DFT results

## the gas-phase reaction GeCl3(SH) → GeCl3 + SH
ωB97M(2)//PBE0-D3(BJ) results
remark: not checked against measurements
bond dissociation enthalpy, ΔH_298: 312.4 kJ mol⁻¹

## gas-phase reaction SnF4(NCMe) → SnF4 + MeCN, NCMe: acetonitrile
ωB97M(2)//PBE0-D3(BJ) results
remark: not checked against measurements
bond dissociation enthalpy, ΔH_298: 70.7 kJ mol⁻¹

## gas-phase reaction Hf(NMe2) → Hf + NMe2
PBE0-D3(BJ) results
remark: not checked against measurements; spin-orbit coupling is treated only roughly
bond dissociation enthalpy, ΔH_298: 337.4 kJ mol⁻¹
reaction entropy at 298 K and 1 bar: 132 J/(mol K)

## gas-phase reaction WO(OEt)4 → WO(OEt)3 + OEt
r2SCAN-D4//PBE0-D3(BJ) results
remark: not checked against measurements
bond dissociation enthalpy, ΔH_298: 365.7 kJ mol⁻¹

## gas-phase reaction GeI3 → GeI2 + I
ωB97M-V//PBE0-D3(BJ) results
bond dissociation enthalpy, ΔH_298: 89.9 kJ mol⁻¹
ΔrG (298 K, 1 bar): 53 kJ mol⁻¹
ΔrG (500 K, 1 bar): 26 kJ mol⁻¹
ΔrG (700 K, 1 bar): -1 kJ mol⁻¹

## gas-phase reaction BMe2(iPr) → BMe2 + iPr
PBE0-D3(BJ) results
remark: not checked against measurements
bond dissociation enthalpy, ΔH_298: 381.6 kJ mol⁻¹
reaction entropy at 298 K and 1 bar: 191 J/(mol K)

## gas-phase reaction WCl4(OiPr)2 → WCl3(OiPr)2 + Cl
r2SCAN-D4//PBE0-D3(BJ) results
remark: the functionals disagree widely
bond dissociation enthalpy, ΔH_298: 287.4 kJ mol⁻¹

## gas-phase reaction AlH2Cl → AlH2 + Cl
CCSD(T)//PBE0-D3(BJ) results
remark: not checked against measurements
bond dissociation enthalpy, ΔH_298: 497.7 kJ mol⁻¹

## gas-phase reaction Hf(NMe2)4(thf) → Hf(NMe2)4 + THF, thf: tetrahydrofuran
r2SCAN-D4//PBE0-D3(BJ) results
remark: not checked against measurements
bond dissociation enthalpy, ΔH_298: 47.2 kJ mol⁻¹

## gas-phase reaction Mo(NtBu)2(OEt)2 → Mo(NtBu)2(OEt) + OEt
r2SCAN-D4//PBE0-D3(BJ) results
remark: not checked against measurements
bond dissociation enthalpy, ΔH_298: 375.6 kJ mol⁻¹

## the gas-phase reaction GaEt3(AsH3) → GaEt3 + AsH3
PBE0-D3(BJ) results
remark: this method missed its lab check
bond dissociation enthalpy, ΔH_298: 30.3 kJ mol⁻¹
reaction entropy at 298 K and 1 bar: 137 J/(mol K)

## gas-phase reaction ZrF4(SMe2) → ZrF4 + Me2S
CCSD(T)//PBE0-D3(BJ) results
remark: not checked against measurements
bond dissociation enthalpy, ΔH_298: 70.6 kJ mol⁻¹

## the gas-phase reaction Al(CH2tBu)Cl2 → AlCl2 + CH2tBu
ωB97M(2)//PBE0-D3(BJ) results
remark: not checked against measurements
bond dissociation enthalpy, ΔH_298: 340.7 kJ mol⁻¹

## gas-phase reaction SbFCl2 → SbCl2 + F
CCSD(T)//PBE0-D3(BJ) results
bond dissociation enthalpy, ΔH_298: 446.0 kJ mol⁻¹

## gas-phase reaction NiMe2(cod) → NiMe2 + cod, cod: 1,5-cyclooctadiene
PBE0-D3(BJ) results
remark: not checked against measurements; a ground state's spin is unsure
bond dissociation enthalpy, ΔH_298: 143.3 kJ mol⁻¹
reaction entropy at 298 K and 1 bar: 224 J/(mol K)

## gas-phase reaction Ca(allyl)2 → Ca(allyl) + allyl
PBE0-D3(BJ) results
remark: not checked against measurements
bond dissociation enthalpy, ΔH_298: 241.0 kJ mol⁻¹
reaction entropy at 298 K and 1 bar: 169 J/(mol K)

## gas-phase reaction Hf(SiH3)(NMe2)3 → Hf(NMe2)3 + SiH3
ωB97M-V//PBE0-D3(BJ) results
remark: not checked against measurements
bond dissociation enthalpy, ΔH_298: 307.1 kJ mol⁻¹
ΔrG (298 K, 1 bar): 258 kJ mol⁻¹
ΔrG (500 K, 1 bar): 224 kJ mol⁻¹
ΔrG (700 K, 1 bar): 190 kJ mol⁻¹

## gas-phase reaction AuMe(PMe3) → AuMe + PMe3
r2SCAN-D4//PBE0-D3(BJ) results
remark: this method missed its lab check
bond dissociation enthalpy, ΔH_298: 198.1 kJ mol⁻¹

## gas-phase reaction SnMe3(CF3) → SnMe3 + CF3
r2SCAN-D4//PBE0-D3(BJ) results
bond dissociation enthalpy, ΔH_298: 268.8 kJ mol⁻¹

## gas-phase reaction Ga(dmamp)3 → Ga(dmamp)2 + dmamp, dmamp: 1-dimethylamino-2-methyl-2-propoxo
PBE0-D3(BJ) results
remark: not checked against measurements
bond dissociation enthalpy, ΔH_298: 366.0 kJ mol⁻¹
reaction entropy at 298 K and 1 bar: 243 J/(mol K)

## the gas-phase reaction Ta(NH2)5 → Ta(NH2)4 + NH2
CCSD(T)//PBE0-D3(BJ) results
remark: not checked against measurements
bond dissociation enthalpy, ΔH_298: 352.2 kJ mol⁻¹

## the gas-phase reaction LaBr → La + Br
CCSD(T)//PBE0-D3(BJ) results
remark: not checked against measurements; a ground state's spin is unsure; spin-orbit coupling is treated only roughly
bond dissociation enthalpy, ΔH_298: 426.7 kJ mol⁻¹

## the gas-phase reaction NbF2 → NbF + F
ωB97M-V//PBE0-D3(BJ) results
remark: not checked against measurements
bond dissociation enthalpy, ΔH_298: 641.3 kJ mol⁻¹
ΔrG (298 K, 1 bar): 605 kJ mol⁻¹
ΔrG (500 K, 1 bar): 579 kJ mol⁻¹
ΔrG (700 K, 1 bar): 553 kJ mol⁻¹

## gas-phase reaction InCl2(NH2) → InCl(NH2) + Cl
ωB97M-V//PBE0-D3(BJ) results
remark: not checked against measurements
bond dissociation enthalpy, ΔH_298: 380.3 kJ mol⁻¹
ΔrG (298 K, 1 bar): 339 kJ mol⁻¹
ΔrG (500 K, 1 bar): 310 kJ mol⁻¹
ΔrG (700 K, 1 bar): 282 kJ mol⁻¹